HSE06 on r2SCAN geometries predicts that an O atom (neighbours In at 2.02 Å (which has 5 O), In at 2.05 Å (5 O), Zn at 2.09 Å (5 O), Zn at 2.33 Å (5 O); 2.54 Å from the defect) at an O vacancy (charge +2; the missing O was bonded to 3 In and 1 Zn; nearest metals Zn at 1.8 Å, In at 2.5 Å, In at 2.7 Å, In at 2.7 Å and Zn at 3.0 Å) in amorphous In-Zn oxide (In:Zn = 1:1) (remark: such values missed their lab check; a learned potential made the glass; includes a lasting rearrangement of the glass) has a ¹⁷O NMR quadrupolar coupling parameter C_Q of 3.07 MHz and a quadrupole asymmetry parameter η of 0.59.

r²SCAN gives an O atom (bonded to 3 Ga and 1 Zn at 1.94 to 2.07 Å) in amorphous Ga-Zn-O with Ga:Zn = 5:1 (defect-free, quenched sample 6) (remark: such values missed their lab check; a learned potential made the glass) a ¹⁷O NMR quadrupolar coupling parameter C_Q of -3.21 MHz and a quadrupole asymmetry parameter η of 0.71.